{"formula": "Al₅CoIr₄", "sg": "P4/mmm", "case": "+2.4% biaxial (001) strain at constant perpendicular cell length", "xc": "PBEsol", "reflectivity R(λ = 589 nm) [%]": 49.62, "index of refraction at 589 nm": 2.688, "optical extinction coefficient at a wavelength of 589 nm": 2.782, "index of refraction at 193 nm": 2.698, "optical extinction coefficient at a wavelength of 193 nm": 1.888}
{"formula": "V₃B₂", "sg": "P4/mbm", "case": "-1.6% isotropic strain within the (001) plane", "xc": "PBEsol", "remark": "doubtful: two programs disagree under PBEsol", "reflectivity R(λ = 589 nm) [%]": 48.77, "optical extinction coefficient at a wavelength of 589 nm": 2.655, "optical extinction coefficient at a wavelength of 193 nm": 2.525}
{"formula": "ZrPt5Ag2", "sg": "I4/mmm", "xc": "r²SCAN", "reflectivity R(λ = 589 nm) [%]": 56.78, "index of refraction at 589 nm": 3.821, "optical extinction coefficient at a wavelength of 589 nm": 3.482, "index of refraction at 193 nm": 1.343, "optical extinction coefficient at a wavelength of 193 nm": 1.859}
{"formula": "AlFe₄Si₃", "sg": "P4/mmm", "xc": "MS-PBEl", "reflectivity R(λ = 589 nm) [%]": 41.98, "index of refraction at 589 nm": 3.966, "optical extinction coefficient at a wavelength of 589 nm": 1.637, "index of refraction at 193 nm": 3.346, "optical extinction coefficient at a wavelength of 193 nm": 1.927}
{"formula": "As₂S₃", "sg": "P2₁/m", "xc": "HSE06+D3(BJ)", "reflectivity R(λ = 589 nm) [%]": 51.70, "index of refraction at 193 nm": 1.377, "optical extinction coefficient at a wavelength of 193 nm": 2.095, "measured": "As2S3 (amorphous): refractive index 2.412 (at 3800 nm)"}
{"formula": "GaSb3S3Te3", "sg": "Pm", "case": "-1.5% uniaxial strain along [010], other dimensions held", "xc": "rev-vdW-DF2", "reflectivity R(λ = 589 nm) [%]": 60.25, "index of refraction at 589 nm": 4.428, "optical extinction coefficient at a wavelength of 589 nm": 3.885, "index of refraction at 193 nm": 1.347, "optical extinction coefficient at a wavelength of 193 nm": 1.714}
{"formula": "BaInCuS3", "sg": "Cmcm", "xc": "r²SCAN", "reflectivity R(λ = 589 nm) [%]": 24.20, "index of refraction at 589 nm": 2.838, "optical extinction coefficient at a wavelength of 589 nm": 0.497, "index of refraction at 193 nm": 2.329, "optical extinction coefficient at a wavelength of 193 nm": 1.849}
{"formula": "2H-WTe₂", "case": "+1.5% strain along the [112̄0] axis, no transverse cell relaxation", "xc": "HSE06", "reflectivity R(λ = 589 nm) [%]": 40.02, "index of refraction at 589 nm": 4.318, "optical extinction coefficient at a wavelength of 589 nm": 0.718, "index of refraction at 193 nm": 1.527, "optical extinction coefficient at a wavelength of 193 nm": 2.498}
{"formula": "Al₃Ga₃N₅P", "sg": "Pmm2", "case": "ε_[010] = -0.5%, uniaxial", "xc": "PBEsol", "reflectivity R(λ = 589 nm) [%]": 18.76, "index of refraction at 589 nm": 2.524, "optical extinction coefficient at a wavelength of 589 nm": 0.102, "index of refraction at 193 nm": 2.482, "optical extinction coefficient at a wavelength of 193 nm": 1.942}
{"formula": "Ca2AlGaN2", "sg": "P4mm", "xc": "PBEsol", "reflectivity R(λ = 589 nm) [%]": 29.16, "index of refraction at 589 nm": 2.595, "optical extinction coefficient at a wavelength of 589 nm": 1.315, "index of refraction at 193 nm": 1.324, "optical extinction coefficient at a wavelength of 193 nm": 1.556}
{"formula": "Fe₂TiSr₃O₉", "sg": "P4/mmm", "case": "ε_[110] = -0.8%, uniaxial", "xc": "r²SCAN", "reflectivity R(λ = 589 nm) [%]": 33.78, "index of refraction at 589 nm": 2.786, "optical extinction coefficient at a wavelength of 589 nm": 1.579, "index of refraction at 193 nm": 1.441, "optical extinction coefficient at a wavelength of 193 nm": 0.775}
{"formula": "SnSb₂O₆", "sg": "C2/c", "xc": "PBEsol", "remark": "doubtful: two programs disagree under PBEsol", "reflectivity R(λ = 589 nm) [%]": 19.24, "index of refraction at 589 nm": 2.155, "optical extinction coefficient at a wavelength of 589 nm": 0.849}